CaMoO<sub>6</sub>Pb<sub>2</sub> (Fm-3m, #225) by DFT-PBE => lowest ω<sub>opt</sub>(Γ) (< 0 if imaginary) -191.1 cm⁻¹
ordered AlSe<sub>0.5</sub>S<sub>0.5</sub> (R3m, #160) by PBE+D3(BJ) => lowest ω<sub>opt</sub>(Γ) (< 0 if imaginary) 73.75 cm⁻¹, average electronic part of the relative permittivity 6.412, directionally averaged long-wavelength refractive index 2.532, signed birefringence (n<sub>ε</sub> − n<sub>ω</sub>) -0.320
wurtzite GaAs (P63mc), +1.5% biaxial strain in the (0001) plane by MACE-MPA-0 (machine-learned potential) => lowest ω<sub>opt</sub>(Γ) (< 0 if imaginary) 61.00 cm⁻¹
Be4TeO7 (F-43m), at 6 GPa by DFT-PBEsol => lowest ω<sub>opt</sub>(Γ) (< 0 if imaginary) 147.5 cm⁻¹, average electronic part of the relative permittivity 3.334, directionally averaged long-wavelength refractive index 1.826, signed birefringence (n<sub>ε</sub> − n<sub>ω</sub>) 0.000
As<sub>2</sub>B<sub>3</sub>N<sub>2</sub>Sb (P3m1, #156) by GFN1-xTB (tight binding) => lowest ω<sub>opt</sub>(Γ) (< 0 if imaginary) 48.69 cm⁻¹
germanium monosulfide (R3m, #160) by AM05 => lowest ω<sub>opt</sub>(Γ) (< 0 if imaginary) 103.3 cm⁻¹
S<sub>10</sub>Ta<sub>3</sub>V (Amm2, #38) by PET-OMAD-S (machine-learned potential) => lowest ω<sub>opt</sub>(Γ) (< 0 if imaginary) -53.74 cm⁻¹
rhombohedral antimony, -0.75% [1-100] uniaxial strain by DFT-r2SCAN => lowest ω<sub>opt</sub>(Γ) (< 0 if imaginary) 110.0 cm⁻¹
NaO<sub>6</sub>ScZr<sub>2</sub> (Amm2, #38) by MACE-MPA-0 (machine-learned potential) => lowest ω<sub>opt</sub>(Γ) (< 0 if imaginary) -51.17 cm⁻¹
hcp aluminum (P6<sub>3</sub>/mmc, #194), +4.5% shear deformation between [1-100] and [11-20] by DFT-r2SCAN => lowest ω<sub>opt</sub>(Γ) (< 0 if imaginary) 162.7 cm⁻¹
CaHgSb (P-62m, #189) by MACE-MPA-0 (machine-learned potential) => lowest ω<sub>opt</sub>(Γ) (< 0 if imaginary) -28.14 cm⁻¹
AgBa<sub>2</sub>Sb (Fm-3m, #225), +3% biaxial strain in (001), no Poisson relaxation by optB88-vdW => lowest ω<sub>opt</sub>(Γ) (< 0 if imaginary) 55.90 cm⁻¹